First-principles data

YV6Ge6 (P6/mmm) | DFT (r2SCAN) | Y 4d orbital occupancy per atom: 2.4 | occupied Y 4d band center relative to the Fermi level: -2.52 eV | V 3d orbital occupancy per atom: 4.0 | occupied V 3d band center relative to the Fermi level: -1.59 eV | Ge 4s orbital occupancy per atom: 1.4 | occupied Ge 4s band center relative to the Fermi level: -8.70 eV
Ni3S4 (Fd-3m) | DFT (r2SCAN) | Ni 3d orbital occupancy per atom: 8.6 | occupied Ni 3d band center relative to the Fermi level: -2.82 eV | S 3p orbital occupancy per atom: 4.6 | occupied S 3p band center relative to the Fermi level: -4.48 eV
double perovskite Nd2MgTiO6 | DFT (r2SCAN) | Nd 5d orbital occupancy per atom: 1.2 | neodymium 5d band centre (filled states only, valence band top at zero): -2.37 eV | Ti 3d orbital occupancy per atom: 1.9 | titanium 3d band centre (filled states only, valence band top at zero): -2.81 eV | O 2p orbital occupancy per atom: 5.0 | oxygen 2p band centre (filled states only, valence band top at zero): -1.74 eV
Y2CoB6 (Pbam) | DFT (r2SCAN) | Y 4d orbital occupancy per atom: 2.0 | occupied Y 4d band center relative to the Fermi level: -3.78 eV | Co 3d orbital occupancy per atom: 7.7 | occupied Co 3d band center relative to the Fermi level: -2.38 eV | B 2p orbital occupancy per atom: 2.5 | occupied B 2p band center relative to the Fermi level: -3.94 eV
Ba2Ca2Bi2O (I4/mmm) | r2SCAN+rVV10 | O 2p orbital occupancy per atom: 5.4 | oxygen 2p band centre (filled states only, valence band top at zero): -3.31 eV
LaNi2Ga2 (P4/nmm) | DFT (r2SCAN) | La 5d orbital occupancy per atom: 2.2 | occupied La 5d band center relative to the Fermi level: -2.66 eV | La 4f orbital occupancy per atom: 0.2 | occupied La 4f band center relative to the Fermi level: -1.70 eV | Ni 3d orbital occupancy per atom: 8.9 | occupied Ni 3d band center relative to the Fermi level: -1.83 eV
Ta5Ga2Ge (I4/mcm) | DFT (r2SCAN) | Ta 5d orbital occupancy per atom: 4.0 | occupied Ta 5d band center relative to the Fermi level: -2.31 eV | Ga 4s orbital occupancy per atom: 1.1 | occupied Ga 4s band center relative to the Fermi level: -7.41 eV | Ga 4p orbital occupancy per atom: 2.5 | occupied Ga 4p band center relative to the Fermi level: -3.14 eV
Cu3Si (Cmmm) | DFT (r2SCAN) | Cu 3d orbital occupancy per atom: 9.7 | occupied Cu 3d band center relative to the Fermi level: -3.74 eV | Si 3p orbital occupancy per atom: 3.2 | occupied Si 3p band center relative to the Fermi level: -5.08 eV
FeNi2Rh3 (Cmmm) | DFT (r2SCAN) | Fe 3d orbital occupancy per atom: 6.5 | occupied Fe 3d band center relative to the Fermi level: -3.40 eV | Ni 3d orbital occupancy per atom: 8.7 | occupied Ni 3d band center relative to the Fermi level: -2.19 eV | Rh 4d orbital occupancy per atom: 8.3 | occupied Rh 4d band center relative to the Fermi level: -2.84 eV
CuTa4S8 (P-1) | r2SCAN+rVV10 | Cu 3d orbital occupancy per atom: 9.6 | occupied Cu 3d band center relative to the Fermi level: -2.50 eV | Ta 5d orbital occupancy per atom: 3.9 | S 3p orbital occupancy per atom: 4.5 | occupied S 3p band center relative to the Fermi level: -3.70 eV
YNiGa2Al2 (Cmcm) | DFT (r2SCAN) | Y 4d orbital occupancy per atom: 2.3 | occupied Y 4d band center relative to the Fermi level: -2.59 eV | Ni 3d orbital occupancy per atom: 8.9 | occupied Ni 3d band center relative to the Fermi level: -2.58 eV | Ga 4s orbital occupancy per atom: 1.1 | occupied Ga 4s band center relative to the Fermi level: -6.21 eV
Y3Cu4Sn4 (Immm) | DFT (r2SCAN) | Y 4d orbital occupancy per atom: 2.2 | occupied Y 4d band center relative to the Fermi level: -2.35 eV | Cu 3d orbital occupancy per atom: 9.7 | occupied Cu 3d band center relative to the Fermi level: -3.17 eV | Sn 5s orbital occupancy per atom: 1.4 | occupied Sn 5s band center relative to the Fermi level: -7.92 eV
Ag3SbS4 (Pmn21) | DFT (r2SCAN) | Ag 4d orbital occupancy per atom: 9.8 | silver 4d band centre (filled states only, valence band top at zero): -3.13 eV | Sb 5s orbital occupancy per atom: 1.4 | antimony 5s band centre (filled states only, valence band top at zero): -11.11 eV | Sb 5p orbital occupancy per atom: 2.5 | S 3p orbital occupancy per atom: 4.8
Cs6Au2OBr2 (C2/m) | r2SCAN+rVV10 | Br 4p orbital occupancy per atom: 5.8 | bromine 4p band centre (filled states only, valence band top at zero): -2.85 eV
Rb3ZrSe3 (C2/m) | r2SCAN+rVV10 | Rb 4p orbital occupancy per atom: 6.0 | rubidium 4p band centre (filled states only, valence band top at zero): -12.74 eV | Zr 4d orbital occupancy per atom: 3.0 | Se 4p orbital occupancy per atom: 5.0 | selenium 4p band centre (filled states only, valence band top at zero): -3.35 eV
C8H9BCuF6N4 (P4/nbm) | r2SCAN+rVV10 | Cu 3d orbital occupancy per atom: 9.2 | copper 3d band centre (filled states only, valence band top at zero): -2.38 eV | B 2p orbital occupancy per atom: 0.8 | boron 2p band centre (filled states only, valence band top at zero): -6.75 eV | C 2p orbital occupancy per atom: 2.4 | carbon 2p band centre (filled states only, valence band top at zero): -5.81 eV
BiSbS3 (Pnma) | r2SCAN+rVV10 | Bi 6s orbital occupancy per atom: 1.9 | bismuth 6s band centre (filled states only, valence band top at zero): -9.96 eV | Bi 6p orbital occupancy per atom: 2.2 | Sb 5s orbital occupancy per atom: 1.9 | antimony 5s band centre (filled states only, valence band top at zero): -7.85 eV | Sb 5p orbital occupancy per atom: 2.4
Ag6Au5In (Immm) | DFT (r2SCAN) | Ag 4d orbital occupancy per atom: 9.9 | occupied Ag 4d band center relative to the Fermi level: -4.79 eV | Au 5d orbital occupancy per atom: 9.8 | occupied Au 5d band center relative to the Fermi level: -4.41 eV | In 5s orbital occupancy per atom: 1.4 | occupied In 5s band center relative to the Fermi level: -6.09 eV
Sc5Ge2Bi2 (Cmce) | DFT (r2SCAN) | Sc 3d orbital occupancy per atom: 1.8 | occupied Sc 3d band center relative to the Fermi level: -2.10 eV | Ge 4s orbital occupancy per atom: 1.4 | occupied Ge 4s band center relative to the Fermi level: -8.93 eV | Ge 4p orbital occupancy per atom: 3.4 | occupied Ge 4p band center relative to the Fermi level: -2.76 eV
Y2RuRhAl (Imm2) | DFT (r2SCAN) | Al 3p orbital occupancy per atom: 2.0 | occupied Al 3p band center relative to the Fermi level: -2.93 eV
BaCoNpO6 (P312) | r2SCAN+U | Np 5f orbital occupancy per atom: 3.5 | neptunium 5f band centre (filled states only, valence band top at zero): -2.35 eV | O 2p orbital occupancy per atom: 4.7 | oxygen 2p band centre (filled states only, valence band top at zero): -2.79 eV
C18H17NO2S (P21) | r2SCAN+rVV10 | C 2p orbital occupancy per atom: 2.8 | carbon 2p band centre (filled states only, valence band top at zero): -5.40 eV | H 1s orbital occupancy per atom: 0.7 | hydrogen 1s band centre (filled states only, valence band top at zero): -6.13 eV | O 2p orbital occupancy per atom: 4.5 | oxygen 2p band centre (filled states only, valence band top at zero): -4.45 eV
Rb6AgF12 (R-3) | DFT (r2SCAN) | Rb 4p orbital occupancy per atom: 6.0 | rubidium 4p band centre (filled states only, valence band top at zero): -8.25 eV | Ag 4d orbital occupancy per atom: 8.9 | silver 4d band centre (filled states only, valence band top at zero): -3.34 eV | F 2p orbital occupancy per atom: 5.6 | fluorine 2p band centre (filled states only, valence band top at zero): -2.35 eV
Tl3O4 (Fd-3m) | DFT (r2SCAN) | Tl 6s orbital occupancy per atom: 0.9 | occupied Tl 6s band center relative to the Fermi level: -6.42 eV | Tl 6p orbital occupancy per atom: 0.7 | occupied Tl 6p band center relative to the Fermi level: -4.35 eV | O 2p orbital occupancy per atom: 4.8 | occupied O 2p band center relative to the Fermi level: -3.93 eV
Mn3Ir (P4/mmm) | DFT (r2SCAN) | Mn 3d orbital occupancy per atom: 5.5 | occupied Mn 3d band center relative to the Fermi level: -3.42 eV | Ir 5d orbital occupancy per atom: 8.2 | occupied Ir 5d band center relative to the Fermi level: -3.22 eV
Ag5Te2Se2 (C2/m) | r2SCAN+rVV10 | Ag 4d orbital occupancy per atom: 9.8 | occupied Ag 4d band center relative to the Fermi level: -4.30 eV | Te 5s orbital occupancy per atom: 1.9 | occupied Te 5s band center relative to the Fermi level: -11.72 eV | Te 5p orbital occupancy per atom: 4.3 | occupied Te 5p band center relative to the Fermi level: -3.35 eV
Sr2Pt7ZnP3 (I-4m2) | DFT (r2SCAN) | Pt 5d orbital occupancy per atom: 9.0 | occupied Pt 5d band center relative to the Fermi level: -3.58 eV | Zn 3d orbital occupancy per atom: 10 | occupied Zn 3d band center relative to the Fermi level: -7.20 eV | P 3p orbital occupancy per atom: 3.8 | occupied P 3p band center relative to the Fermi level: -4.65 eV
Ti4C2AsSe (P-6m2) | DFT (r2SCAN) | Ti 3d orbital occupancy per atom: 2.8 | occupied Ti 3d band center relative to the Fermi level: -2.68 eV | C 2p orbital occupancy per atom: 3.4 | occupied C 2p band center relative to the Fermi level: -3.37 eV | As 4s orbital occupancy per atom: 1.6 | occupied As 4s band center relative to the Fermi level: -11.09 eV
YMg2Bi2 (P-3m1) | r2SCAN+rVV10 | Y 4d orbital occupancy per atom: 2.2 | occupied Y 4d band center relative to the Fermi level: -2.72 eV | Bi 6s orbital occupancy per atom: 1.7 | occupied Bi 6s band center relative to the Fermi level: -12.13 eV | Bi 6p orbital occupancy per atom: 4.5 | occupied Bi 6p band center relative to the Fermi level: -3.65 eV
MnNi5Rh4 (C2/m) | DFT (r2SCAN) | Mn 3d orbital occupancy per atom: 5.6 | occupied Mn 3d band center relative to the Fermi level: -2.54 eV | Ni 3d orbital occupancy per atom: 8.7 | occupied Ni 3d band center relative to the Fermi level: -2.16 eV | Rh 4d orbital occupancy per atom: 8.3 | occupied Rh 4d band center relative to the Fermi level: -2.87 eV
BaMnSi2S6 (C2/c) | DFT (r2SCAN) | Ba 5p orbital occupancy per atom: 6.0 | barium 5p band centre (filled states only, valence band top at zero): -12.14 eV | Mn 3d orbital occupancy per atom: 5.3 | manganese 3d band centre (filled states only, valence band top at zero): -2.55 eV | Si 3p orbital occupancy per atom: 2.2 | S 3p orbital occupancy per atom: 4.9
Ag2GeF8 (C2/m) | r2SCAN+rVV10 | F 2p orbital occupancy per atom: 5.6 | fluorine 2p band centre (filled states only, valence band top at zero): -3.30 eV